{"formula": "TbB3O6", "sg": "C2/c", "case": "(010) surface", "xc": "r2SCAN", "surface energy [J m⁻²]": 0.67}
{"formula": "BaLa24As23", "sg": "I4/mmm", "case": "(112) surface", "xc": "r2SCAN+rVV10", "surface energy [J m⁻²]": 0.92}
{"formula": "Cs₂BaSiO₄", "sg": "C2/m, monoclinic", "case": "(0 0 1) surface plane", "xc": "LDA", "surface energy [J m⁻²]": 0.56}
{"formula": "V₂W", "sg": "I4/mmm, tetragonal", "case": "(1 1 6) surface plane", "xc": "r2SCAN", "surface energy [J m⁻²]": 3.26}
{"formula": "BaNiCu₄", "sg": "P-6m2, hexagonal", "case": "(11-20) surface plane, non-spin-polarized", "xc": "r2SCAN", "surface energy [J m⁻²]": 1.01}
{"formula": "Pb₂Sc₅Zr₂N₆", "sg": "P6₃/mmc, hexagonal", "case": "(0001) surface plane", "xc": "r2SCAN+rVV10", "surface energy [J m⁻²]": 0.37}
{"formula": "Mg8TcSn7Sb16", "sg": "P-4", "case": "(101) surface", "xc": "r2SCAN+rVV10", "surface energy [J m⁻²]": 0.58}
{"formula": "Li₁₄Pt₅B₁₀C₁₀", "sg": "P3m1, trigonal", "case": "(0001) surface plane", "xc": "r2SCAN+D4", "surface energy [J m⁻²]": 0.40}
{"formula": "Ru₃Al", "sg": "P6₃/mmc, hexagonal", "case": "(11-20) surface plane", "xc": "r2SCAN", "surface energy [J m⁻²]": 2.31}
{"formula": "Ti₆AlSnO", "sg": "Pmn2₁, orthorhombic", "case": "(0 1 4) surface plane", "xc": "r2SCAN", "surface energy [J m⁻²]": 1.76}
{"formula": "BaSc₂Te₄", "sg": "Cmcm, orthorhombic", "case": "(0 0 1) surface plane", "xc": "r2SCAN", "surface energy [J m⁻²]": 0.43}
{"formula": "Co₃BeSi₂", "sg": "Cmmm, orthorhombic", "case": "(1 5 1) surface plane", "xc": "r2SCAN", "surface energy [J m⁻²]": 2.19}
{"formula": "Ti₃Mo₂Tc₂", "sg": "Cmcm, orthorhombic", "case": "(1 5 1) surface plane", "xc": "r2SCAN", "surface energy [J m⁻²]": 2.70}
{"formula": "Si₂BP", "sg": "I-42d, tetragonal", "case": "(0 0 1) surface plane", "xc": "r2SCAN", "remark": "may be polar", "surface energy [J m⁻²]": 1.82}
{"formula": "Pb2As2O7", "sg": "C2/m", "case": "(110) surface", "xc": "r2SCAN", "surface energy [J m⁻²]": 0.41}
{"formula": "Ca₂Eu(BO₃)₂", "sg": "C2/c, monoclinic", "case": "(1 0 0) surface plane", "xc": "r2SCAN", "surface energy [J m⁻²]": 0.80}
{"formula": "orthorhombic Fe3B", "sg": "Pnma", "case": "(011) surface", "xc": "r2SCAN", "surface energy [J m⁻²]": 2.60}
{"formula": "cubic disodium tungstate", "case": "(1 1 0) surface plane", "xc": "r2SCAN", "surface energy [J m⁻²]": 0.66}
{"formula": "Mg₃Hf₄Co₄Cu₃Sb₇", "sg": "Imm2, orthorhombic", "case": "(1 0 0) surface plane, non-spin-polarized", "xc": "r2SCAN", "surface energy [J m⁻²]": 1.44}
{"formula": "LaPd₃S₄", "sg": "Pm-3n, cubic", "case": "(2 1 1) surface plane", "xc": "LDA", "surface energy [J m⁻²]": 0.95}
{"formula": "BiCuBr₄", "sg": "P4₁22, tetragonal", "case": "(1 1 2) surface plane", "xc": "r2SCAN", "surface energy [J m⁻²]": 0.18}
{"formula": "NaLi₄Mg₄Zn₅BeAl₅Te₂₀", "sg": "P1, triclinic", "case": "(-1 3 1) surface plane", "xc": "r2SCAN", "remark": "may be polar", "surface energy [J m⁻²]": 0.40}
{"formula": "spinel AlV₂O₄", "sg": "Fd-3m, cubic", "case": "(3 1 1) surface plane", "xc": "r2SCAN", "surface energy [J m⁻²]": 1.94}
{"formula": "NaCaBiMoO₆", "sg": "P2₁, monoclinic", "case": "(1 0 0) surface plane", "xc": "r2SCAN", "surface energy [J m⁻²]": 0.33}